First-principles data

* NaAg3O4 in P21/c: r²SCAN formation energy -0.5 eV per atom
* LiSr4SbS3 in P6_3/mmc, hexagonal: r²SCAN+rVV10 volume 27 Å³ per atom
* Cd3Sn in Pm-3m, (211) surface: r²SCAN surface energy 0.4 J/m²
* cementite-type Fe3B(120) surface: r²SCAN work function 4.1 eV
* Ba3Ag2Sc2O5Te2 in I4/mmm, tetragonal: r²SCAN calculated least direct gap 2.04 eV
* TaNbS in P4/mmm, tetragonal: r²SCAN formation energy -0.7 eV per atom
* YCu4O8 in P-1, triclinic: r²SCAN volume 12 Å³ per atom
* CaAl2ThO6 in R32: HSE calculated least direct gap 6.68 eV, calculated band gap with spin-orbit coupling 6.54 eV